DFT results

PdLuGe (space group No. 44) (DFT-r2SCAN optimised structure, a0 < c0 < b0) was studied in r2SCAN + Boltzmann transport with a constant mean free path (remark: this method missed its lab check; so anisotropic that a polycrystal's value can lie far from the mean), where its weak-field ordinary Hall coefficient at 295 K with the magnetic field along the a axis equals 1.95 ×10⁻¹⁰ m³/C, its ordinary Hall coefficient for B ∥ b and ωcτ ≪ 1 at 295 K (RH < 0 for electrons) equals 6.21 ×10⁻¹⁰ m³/C, its weak-field ordinary Hall constant at 295 K for a c-axis field (positive if hole-like) equals 4.75 ×10⁻¹⁰ m³/C and its directionally averaged low-field Hall coefficient R0 at T = 295 K equals 4.30 ×10⁻¹⁰ m³/C.
Pd2Lu7Te2 (space group No. 44) (DFT-r2SCAN optimised structure, a0 < c0 < b0) was studied in r2SCAN + spin-orbit coupling + Boltzmann transport with a constant relaxation time (remark: the same calculation in r2SCAN missed its lab check on Hall coefficients for a constant mean free path; so anisotropic that a polycrystal's value can lie far from the mean), where its weak-field ordinary Hall coefficient at 295 K with the magnetic field along the a axis equals -2.83 ×10⁻¹⁰ m³/C, its ordinary Hall coefficient for B ∥ b and ωcτ ≪ 1 at 295 K (RH < 0 for electrons) equals -5.20 ×10⁻¹⁰ m³/C, its weak-field ordinary Hall constant at 295 K for a c-axis field (positive if hole-like) equals -2.88 ×10⁻¹⁰ m³/C and its directionally averaged low-field Hall coefficient R0 at T = 295 K equals -3.64 ×10⁻¹⁰ m³/C.
TaS3 (space group C2/m) (r2SCAN structure, axes b < c < a) was studied in PBEsol + Boltzmann transport with a constant mean free path (remark: the same calculation in r2SCAN missed its lab check; without dispersion, so weakly bound layers or chains may lie too far apart; the mean Hall coefficient's sign depends on the scattering that is assumed; may not be converged; so anisotropic that a polycrystal's value can lie far from the mean; numerically unsure, as it hardly conducts in one direction), where its directionally averaged low-field Hall coefficient R0 at T = 295 K equals 10.4 ×10⁻¹⁰ m³/C.